Computed values

According to r2SCAN+rVV10 on rescaled PBEsol geometries, the step along [0001] on the (10-10) surface of Co (P63/mmc) (unreconstructed, terrace ending in a close pair of planes, one layer high, from the vicinal (3-1-20) surface with terraces 6.1 Å wide, lowest-energy edge termination in PBEsol, whose least coordinated atom is Co with 7 neighbours) (remark: this method missed its lab check) has an energy to form one repeat length of step edge of 479 meV and a formation energy per unit length of step edge of 119.7 meV/Å.
At the LDA on rescaled PBEsol geometries level, the open step edge parallel to [11-2] between (111) terraces of Pt (Fm-3m) (unreconstructed, one layer high, from the vicinal (465) surface with terraces 13.8 Å wide) (remark: the same calculation in r2SCAN+rVV10 missed its lab check) shows an energy to form one repeat length of step edge of 756 meV and a formation energy per unit length of step edge of 158.2 meV/Å.